DFT results

Formula; Symmetry; Theory; Remark; E_f [eV/atom]
AlRuLa2O6; R-3; WC; doubtful: it includes the strain energy of another functional's geometry; -2.87
Ta3ZrSi2C6; P3m1; r2SCAN meta-GGA; -; -0.11
Al4N3P; Cm; DFT (PBEsol); -; -1.01
Mn3Co4Ga; P4/mmm; mBEEF; doubtful: it includes the strain energy of another functional's geometry; -0.20
NiMnCo2Ru4; Amm2; DFT (PBEsol); -; 0.05
AlMg8; I4/mmm; PET-OMat-S (machine-learned potential); -; 0.01
LaPdGa2Si; I4mm; HSE06 hybrid DFT; doubtful: it includes the strain energy of another functional's geometry; -0.87
BaSr2Ag4; Immm; TM; doubtful: it includes the strain energy of another functional's geometry; -0.15
Zn2AuAgY4; Pmm2; DFT (PBEsol); -; -0.49
AlIrSrO6; P-31c; GAM; -; -1.40
GaV2O6; C2/m; optPBE-vdW; doubtful: it includes the strain energy of another functional's geometry; -2.31
GaYSiGe; P4/mmm; SevenNet-l3i5 (machine-learned potential); -; -0.38
Mg2Hf2Pt4SbAs3; C2; optPBE-vdW; -; -0.78
ZrPt5Ag2; I4/mmm; r2SCAN meta-GGA; -; -0.56
AuCd5Ga4; R-3m; DFT (PBEsol); -; 0.01
In2MgP2; P63/mmc; PBEsol+D3(BJ); -; -0.28
Au3MoTe4; P-43m; HSE06 hybrid DFT; doubtful: it includes the strain energy of another functional's geometry; -0.04
stannite Cu2ZnGeSe4; I-42m; HSE06 hybrid DFT; -; -0.49
Nb2Co3Al3; P4mm; HSE06 hybrid DFT; doubtful: it includes the strain energy of another functional's geometry; -0.05
Na2Ag2GeSn; P-6m2; r2SCAN meta-GGA; -; -0.04
VLuPO; Pmma; BEEF-vdW; doubtful: it includes the strain energy of another functional's geometry; -1.62
Pt6FeCo5; Immm; DFT (PBEsol); -; 0.05
Zn3Mg3S4Te2; P3m1; WC; -; -0.83
TlHCl2; P21/m; rev-vdW-DF2; -; -0.83
Zr4O4TeS3; I4mm; r²SCAN+D3(BJ); -; -2.70
TlInF6; R-3; DFT-LDA; doubtful: it relaxed to a cell whose proportions differ from the given one's by over 8%; -2.35
GaCo3Fe2; P-3m1; TM; doubtful: it includes the strain energy of another functional's geometry; -0.25
Ti4SnC2Se; P-6m2; SCAN; doubtful: it includes the strain energy of another functional's geometry; -1.03
YLaGeN2O2; P3m1; LAK; -; -1.99
SnTa4C2As; P-6m2; MS-B86bl; -; -0.49
W8Ta; I4/mmm; MACE-MPA-0 (machine-learned potential); -; -0.05
VGaSe4; P-1; r2SCAN meta-GGA; doubtful: this method may have relaxed the cell to another structure than the given one; -0.53